Crystal	System	Method	Remark	Isotropic ¹⁷O hyperfine constant a_iso [MHz]	Smallest-magnitude ¹⁷O A-tensor principal component [MHz]	¹⁷O hyperfine principal value (intermediate in magnitude) [MHz]	¹⁷O hyperfine tensor eigenvalue of greatest magnitude [MHz]
amorphous InGaZnO4 quenched at 3 K/ps	O atom (neighbours Ga at 1.85 Å (which has 3 O), Ga at 1.93 Å (4 O), Ga at 1.94 Å (4 O); 3.0 Å from the defect) at an O vacancy (charge +1; the missing O was bonded to 1 In and 2 Ga; nearest metals Ga at 1.8 Å, Ga at 2.0 Å, In at 2.5 Å, In at 3.2 Å and Ga at 3.7 Å)	LAK on r2SCAN geometries	not checked against measurements; a learned potential made the glass; this form is never the stable one in HSE06	-41.1	-31.2	-31.6	-60.6